HSE06 gives a sheet of MnS2 in R-3m (3 layers) a largest spin moment on one atom of 3.350 μB.
GGA-PBEsol predicts that KAgReBr3Cl3 in P1 has a largest spin moment on one atom of 2.087 μB and an energy of mixing from KAgReCl6 and KAgReBr6 in the P312 structure of -1.872 meV/atom.
HSE06 predicts that Ag2MnSbSe4 in Pmn21 has a largest spin moment on one atom of 4.402 μB.
PBEsol+SOC predicts that a film with its surfaces parallel to the (110) planes of potassium nickel oxide K2NiO2 (thickness ~11 Å, Fe replacing the outermost Ni atoms) has a largest spin moment on one atom of 3.206 μB and a largest orbital moment on one atom, in size of 0.121 μB.